Q: What does N12 give for WTiSn₂S₈ (C2/m, no. 12)?
A: The volume is 21.7 Å³/atom.